Computed values

r2SCAN gives F trapped at a vacancy of C in Ti2AlC (space group P63/mmc) (F next to 6 Ti) a shortest fluorine-titanium distance of 2.21 Å and a d(F–V_C) with the vacancy at the nearest ideal C site of 0.00 Å.